Calculated properties

Task: estimate the optB86b-vdW on r2SCAN geometries result for Cu impurity in IrO2 (space group P42/mnm) (rich limits from the elemental reference phases or the onset of spontaneous vacancy formation, neglecting secondary compound phases) (remark: the same calculation in r2SCAN missed its lab check; a structure wasn't relaxed in its final electronic state; this route is in doubt).
Answer: Q (V_Ir mechanism, equilibrium, Ir-rich, from the most stable site) 7.42 eV and equilibrium activation energy Q for diffusion via Ir vacancies in the O-rich limit, measured from its lowest-energy site 4.58 eV